{"compound": "4H-SiC", "space_group": "P63mc", "system": "Sc on Si's site next to interstitial C, in its lowest form at each charge", "method": "DFT-HSE06", "remark": "not checked against measurements", "E_f(strained) − E_f(unstrained) for q = +1 at EF = E_VBM, hydrostatic ΔV/V0 = -1.5% [meV]": 423, "E_f(strained) − E_f(unstrained) for q = +1 at EF = E_VBM, hydrostatic ΔV/V0 = +1.5% [meV]": -414, "ΔE_form (-2% biaxial strain, (001) plane, q = +1, EF at VBM) [meV]": 1547, "ΔE_form (+2% biaxial strain, (001) plane, q = +1, EF at VBM) [meV]": -1374, "strain-induced shift in formation energy for the lowest-energy defect orientation, uniaxial stress along [100], -1% strain, q = +1, EF = E_VBM [meV]": 281, "strain-induced shift in formation energy for the lowest-energy defect orientation, uniaxial stress along [100], +1% strain, q = +1, EF = E_VBM [meV]": -306}